Simulation summary

* tetragonal ordered Ta0.5Nb0.5Ru3 (space group P4/mmm): PET-OMAD-S (machine-learned potential) lowest optical phonon frequency at Γ (imaginary shown as negative) 114.7 cm^-1
* tetragonal HfNb2Mo5 (space group I4/mmm): GGA-PBEsol lowest optical phonon frequency at Γ (imaginary shown as negative) 148.2 cm^-1, basal-plane ρe-ph at 300 K 5.299 μΩ-cm, 300 K lattice-scattering resistivity along c 5.352 μΩ-cm, electron-phonon coupling parameter 0.312, electron mean free path at 300 K 13.32 nm